Calculated properties

| Formula | Symmetry | Method | Result |
|---|---|---|---|
| spinel Y$_2$MgSe$_4$ | - | r2SCAN+rVV10 | electron band mass 0.41 m₀ |
| orthorhombic Y$_3$Al$_3$Ge$_2$ | Cmcm, orthorhombic | r2SCAN meta-GGA | ρλ product along the least favorable axis 28.8 ×10⁻¹⁶ Ω m² |
| trigonal ZnMnIrO$_6$ | P$\bar{3}$1c, trigonal | r2SCAN+U | Zn 3d orbital occupancy per atom 9.9; DOS-weighted average of E − E$_{VBM}$ over occupied Zn 3d states -4.82 eV; Mn 3d orbital occupancy per atom 4.8; DOS-weighted average of E − E$_{VBM}$ over occupied Mn 3d states -4.28 eV; Ir 5d orbital occupancy per atom 6.1; DOS-weighted average of E − E$_{VBM}$ over occupied Ir 5d states -4.89 eV |
| monoclinic neodymium aluminum borate (NdAl3(BO3)4) | C2/c, No. 15 | r2SCAN meta-GGA | average Bader volume of Nd 15.7 Å^3; average Bader volume of Al 3.2 Å^3; average Bader volume of B 1.4 Å^3; average Bader volume of O 12.8 Å^3 |
| tetragonal Ti$_2$Cd | I4/mmm, tetragonal | r2SCAN meta-GGA | shear modulus of elasticity 37.5 GPa; Young's modulus 99.9 GPa; ν 0.33; density 6.34 g cm⁻³; bulk modulus (K) 99.0 GPa; universal anisotropic index 11 |
| K6PaO6 | R-3 | r2SCAN shifted to the HSE06 gap | n(E ⊥ c) at 589 nm 1.93; refractive index n$_c$ at 589 nm 3.04 |
| monoclinic Ba$_6$RhAu | C2/m, monoclinic | r2SCAN+rVV10 | rhodium electric field gradient (V$_{zz}$) -0.64 ×10²¹ V/m²; Rh quadrupolar asymmetry parameter η$_Q$ 0.73 |
| trigonal BaPtIrO$_6$ | P312, trigonal | r2SCAN meta-GGA | valence-band hole effective mass within the ab plane 4.5 m₀ |